Calculated properties

| Compound | Space group | System | Theory | Result |
|---|---|---|---|---|
| CoNi3Ge2Si2 | #38 | Ir_Co, 1 in every 4 substituted | r2SCAN+rVV10 | energy of substitution -0.30 eV |
| (10-10) La3FeAl3Si2 surface | #189 | d_slab = 12.2 Å | r²SCAN | surface energy γ 1.03 J/m² |
| (010) Fe2CoNi3 surface | #65 | d_slab = 15.7 Å | HSE | electronic density of states near the Fermi level (within about 0.2 eV) 0.320 states/eV per atom; spin polarization ratio near the Fermi energy -42.72 %; maximum local spin moment 3.381 Bohr magnetons |
| RaCd2As2 | P-3m1 | (11-20) surface, 4.5 Å film | r²SCAN | surface energy γ 0.52 J/m² |